First-principles data

According to PBEsol, Sc2AgGa3 (P3m1) (remark: without LO-TO splitting) has a highest phonon wavenumber at q = 0 (without LO–TO splitting) of 240 cm-1.
At the PBEsol level, Sc2TiTe4 (Cmmm) (remark: without LO-TO splitting) shows a highest phonon wavenumber at q = 0 (without LO–TO splitting) of 246 cm-1.
At the r2SCAN level, Ac2Lu2Te5S (Cm) (remark: without LO-TO splitting) shows a highest phonon wavenumber at q = 0 (without LO–TO splitting) of 213 cm-1.
At the PBEsol level, TiAs (P-6m2) (-2% biaxial strain in the (0001) plane) (remark: without LO-TO splitting) shows a highest phonon wavenumber at q = 0 (without LO–TO splitting) of 296 cm-1.
At the vdW-DF3-opt2 level, HfZr2 (P6/mmm) (remark: without LO-TO splitting) shows a highest phonon wavenumber at q = 0 (without LO–TO splitting) of 164 cm-1.
According to MACE-MPA-0 (machine-learned potential), ordered Sc0.25In0.75N (P-43m) (remark: without LO-TO splitting) has a highest phonon wavenumber at q = 0 (without LO–TO splitting) of 594 cm-1.
According to PBEsol, Mo2P3 (P-6m2) (biaxial ε∥ = +1.5%, (0001) plane) (remark: without LO-TO splitting) has a highest phonon wavenumber at q = 0 (without LO–TO splitting) of 558 cm-1.
At the r2SCAN level, AgCuGa2O4 (P-6m2) (-2.4% biaxial strain in the (0001) plane) (remark: without LO-TO splitting) shows a highest phonon wavenumber at q = 0 (without LO–TO splitting) of 753 cm-1.
At the HSE06 level, La2Sn2Te (R-3m) (remark: without LO-TO splitting) shows a highest phonon wavenumber at q = 0 (without LO–TO splitting) of 159 cm-1.
At the vdW-DF2 level, Ru2SiP (P4/mmm) (remark: without LO-TO splitting) shows a highest phonon wavenumber at q = 0 (without LO–TO splitting) of 393 cm-1.
At the r2SCAN level, CaHfO3 (R-3) (remark: without LO-TO splitting) shows a highest phonon wavenumber at q = 0 (without LO–TO splitting) of 666 cm-1.
According to PBEsol, AlScN2 (C2/m) (remark: without LO-TO splitting) has a highest phonon wavenumber at q = 0 (without LO–TO splitting) of 760 cm-1.
At the PBEsol level, CsRbLi2Zn2O4 (C222) (+1% [001] uniaxial strain) (remark: without LO-TO splitting) shows a highest phonon wavenumber at q = 0 (without LO–TO splitting) of 541 cm-1.
According to PBEsol, Cs2NaAsF6 (Fm-3m) (remark: without LO-TO splitting) has a highest phonon wavenumber at q = 0 (without LO–TO splitting) of 454 cm-1.
At the MACE-MPA-0 (machine-learned potential) level, Zr4AuCu (I422) (remark: without LO-TO splitting) shows a highest phonon wavenumber at q = 0 (without LO–TO splitting) of 189 cm-1.
At the PBEsol level, SrIn2P2 (R-3m) (in the CaIn2P2 lattice) (remark: without LO-TO splitting) shows a highest phonon wavenumber at q = 0 (without LO–TO splitting) of 289 cm-1.
At the rVV10 level, BiNO2F6 (Cmmm) (pressurized to 3 GPa) (remark: doubtful: it relaxed to a cell whose proportions differ from the given one's by over 8%; without LO-TO splitting) shows a highest phonon wavenumber at q = 0 (without LO–TO splitting) of 2317 cm-1.
According to r2SCAN, NiSn (P63/mmc) (-1.5% [0001] uniaxial strain) (remark: without LO-TO splitting) has a highest phonon wavenumber at q = 0 (without LO–TO splitting) of 271 cm-1.
According to r2SCAN, TaPO5 (P4/nmm) (pressurized to 20 GPa) (remark: without LO-TO splitting) has a highest phonon wavenumber at q = 0 (without LO–TO splitting) of 1294 cm-1.
According to r2SCAN, CsCuS (Cmcm) (-1.2% [010] uniaxial strain) (remark: without LO-TO splitting) has a highest phonon wavenumber at q = 0 (without LO–TO splitting) of 424 cm-1.
At the HSE06 level, CaLa2VO6 (R-3) (remark: without LO-TO splitting) shows a highest phonon wavenumber at q = 0 (without LO–TO splitting) of 705 cm-1.
According to r2SCAN, Cd2HgMg2S5 (R3m) (remark: without LO-TO splitting) has a highest phonon wavenumber at q = 0 (without LO–TO splitting) of 389 cm-1.
At the PBEsol level, InGaS2Se (Cm) (+2.25% biaxial strain in (001), no Poisson relaxation) (remark: without LO-TO splitting) shows a highest phonon wavenumber at q = 0 (without LO–TO splitting) of 314 cm-1.
According to PET-OMAD-S+D3(BJ) (machine-learned potential), Na2YBiTe4 (P2/m) (remark: without LO-TO splitting) has a highest phonon wavenumber at q = 0 (without LO–TO splitting) of 179 cm-1.
At the SevenNet-l3i5 (machine-learned potential) level, CdHe2TiF6 (Fm-3m) (remark: without LO-TO splitting) shows a highest phonon wavenumber at q = 0 (without LO–TO splitting) of 630 cm-1.
According to HISS, Mg8SeSTe6 (Pm) (remark: without LO-TO splitting) has a highest phonon wavenumber at q = 0 (without LO–TO splitting) of 318 cm-1.
According to PET-MAD-S 1.6 (machine-learned potential), ScInAl2N4 (P2/m) (remark: without LO-TO splitting) has a highest phonon wavenumber at q = 0 (without LO–TO splitting) of 709 cm-1.
At the r²SCAN+rVV10 level, AsSb3Se3Te3 (Pm) (remark: without LO-TO splitting) shows a highest phonon wavenumber at q = 0 (without LO–TO splitting) of 207 cm-1.
According to r2SCAN, LaAuO2 (R-3m) (pressurized to 12 GPa) (remark: without LO-TO splitting) has a highest phonon wavenumber at q = 0 (without LO–TO splitting) of 707 cm-1.
At the HSE06 level, Ca3AsBrCl2 (P4/mmm) (remark: without LO-TO splitting) shows a highest phonon wavenumber at q = 0 (without LO–TO splitting) of 245 cm-1.
According to r2SCAN, Ag3In (P-6m2) (remark: without LO-TO splitting) has a highest phonon wavenumber at q = 0 (without LO–TO splitting) of 164 cm-1.
According to r2SCAN, Zr4TiNb3Ge4 (I-42m) (remark: without LO-TO splitting) has a highest phonon wavenumber at q = 0 (without LO–TO splitting) of 316 cm-1.